Calculated properties

According to r2SCAN+rVV10, Si<sub>2</sub>H<sub>6</sub>-adsorbed hydroxylated bixbyite Y<sub>2</sub>O<sub>3</sub> (111) surface, 3.1 bridging OH groups/nm² (coverage 0.52 per nm², intact) (remark: some Bader basins are ill defined) has a net Bader charge of the adsorbate of -0.01 e.
According to r2SCAN + Boltzmann transport with a constant mean free path, WC-type NbN (P-6m2) (r2SCAN structure) (remark: this method missed its lab check) has a Hall carrier concentration n<sub>H</sub> at 295 K (from the magnitude of the mean R<sub>H</sub>) of 0.133 ×10²² cm⁻³ and a Hall mobility per nanometre of carrier mean free path (T = 295 K) of 5.31 cm²/Vs.
At the r2SCAN+rVV10 level, atomic N adsorbed on bare rutile TiO<sub>2</sub>(110) (coverage 0.87 per nm²) (remark: at best metastable, as a reacted form is lower in r2SCAN+rVV10) shows a net Bader charge of the adsorbate of -0.32 e, a change in vacuum level on adsorption of 0.02 eV and an adsorbate magnetic moment, Hirshfeld spin analysis, magnitude of 0.61 μB.
According to HSE06, a gold substitutional on indium in ZB indium(III) phosphide (net spin 3 μB at charge +1 and 2 μB at charge 0) (remark: the spin is unsure; such barriers missed their lab check, and real ones can be far lower) has an activation barrier for capture of an electron at charge +1, Marcus model of 2.25 eV, a classical hole trapping barrier from configuration-coordinate potential energy curves, defect charge 0 before capture of 0.02 eV and a non-radiative hole-capture barrier by Marcus theory, starting from charge state 0 of 0.02 eV.
At the r2SCAN with semicore states level, an O atom (bonded to 1 In, 1 Ga and 1 Zn at 1.86 to 2.19 Å) in amorphous In-Ga-Zn-O (In:Ga:Zn = 2:2:1) (defect-free, quenched sample 8) (remark: such values missed their lab check; a learned potential made the glass) shows a ¹⁷O NMR quadrupolar coupling parameter C_Q of 5.94 MHz.
At the ωB97M-V//r2SCAN+rVV10 level, the reaction Hf(NMe2)4 → HfC8H24N4(H)* (in which the surface's O-H bond parts, with what it took from the surface in brackets; Hf(NMe2)4 = tetrakis(dimethylamido)hafnium) at a full inhibitor layer of methanesulfonic acid (bound by MeSO3H + OH* → CH3SO3* + H2O; 4.2 per nm²) on amorphous HfO2 with 6.7 OH per nm² (1.19 nm² cell) (remark: not checked against measurements; a product has no bond to the surface, and might desorb; one patch of a glass that a learned potential made; other bonds change too) shows a ΔE, separated reactants → adsorbed products of -0.65 eV.
At the optB88-vdW//r2SCAN+rVV10 level, the reaction C2H5O* + H2O → EtOH + OH* at a full inhibitor layer of ethanol (bound by EtOH → C2H5O* + ½ H2; 5.9 per nm²) on bare (110) face of molybdenum (1.54 nm² cell) (remark: r2SCAN+rVV10 missed its lab check on layers' densities and losses; a barrierless path may exist; includes a rearrangement of the surface; the reference surface relaxed to a lower form) shows an energy barrier with respect to the adsorbed state of 0.02 eV.
At the CCSD(T)//ωB97X-D3(BJ) level, gaseous ZrH2Cl (name: chlorodihydridozirconium) (remark: not checked against measurements; a ground state's spin is unsure) shows a vertical detachment energy of the anion of 1.19 eV.
According to r2SCAN with semicore states, an In atom (bonded to 5 O at 2.05 to 2.20 Å) in amorphous In-Ga-Zn-O (In:Ga:Zn = 2:1:1) (defect-free, quenched sample 1) (remark: such values missed their lab check, which had only other elements; a learned potential made the glass) has a ¹¹⁵In nuclear quadrupole coupling constant (C_Q) of 251 MHz.
According to PBEsol on r2SCAN+rVV10 geometries, Mg in place of Al at the 180° domain wall on (21-30) in wurtzite AlN (an IDB* with a kink every 2½ cells, whose step moves those kinks, at +2% biaxial strain across the polar axis, charge -1, one defect per 82 Å² of wall) (remark: not checked against measurements; uncorrected for its images' field, which can attract the wall) has an E<sub>bind</sub> (defect–wall, positive when attractive) of 0.102 eV and an abs(ΔE) between the two domains of 0.000 eV.
According to r2SCAN ΔSCF, an O atom (neighbours Ga at 1.83 Å (which has 4 O), In at 2.14 Å (4 O), In at 2.17 Å (6 O); 2.18 Å from the defect) at an O vacancy (charge +2; the missing O was bonded to 1 In and 2 Ga; nearest metals Ga at 2.3 Å, Ga at 2.3 Å, Ga at 2.6 Å, Ga at 2.8 Å and In at 3.1 Å) in amorphous In-Ga oxide (In:Ga = 1:1) (remark: not checked against measurements; a learned potential made the glass; without the cell's charged background, about 0.2 eV higher per unit of positive charge) has a core-electron binding energy shift ΔCEBE of O 1s from the O mean in the defect-free film of 0.48 eV.
According to LC-ωPBE-D3(BJ)/SMD//B3LYP-D4, the aqueous cleavage of the Si-O bond of Si(OH)F2-OSiH3 (a cluster model of SiO2) by water (helped by acetic acid) (3 further explicit waters, etchant at 1 mol/L, associative path) (remark: this method missed its lab check) has an activation free energy at 25 °C (largest rise from the reactants or any earlier minimum) of 38.3 kJ mol⁻¹ and a base-10 logarithm of the per-bond Eyring rate in s⁻¹ at 25 °C and an etchant concentration of 1 mol L⁻¹ of 6.1.